Computed values

(0001) face of alpha-phase Al2O3, hydroxylated to 5.1 terminally bound and 5.1 bridge-bonded OH per nm², surface Al atom (bonded to 3 O, and to Cl of the adsorbate; 1.7 Å below the adsorbate-free surface's top heavy atom) beside reacted SiMe3Cl (split into C3H9Si (on O) and Cl (on Al)), surface coverage 0.73 nm⁻² / HSE06 ΔSCF on r²SCAN+rVV10 geometries (remark: its lab check passed, but had no case like this; its calibration, in a metal, may not carry over; other products may be lower) / Al 2p3/2 core-level binding energy (CLBE, from the surface's pre-adsorption vacuum level, aligned to one measured peak) 80.09 eV